DFT results

According to PBEsol, HfVW2O10 (Cm) (remark: doubtful: the cell and its end members may not have kept one structure) has an energy of mixing from VWO5 and HfWO5 in the Cm structure of -0.892 meV/atom.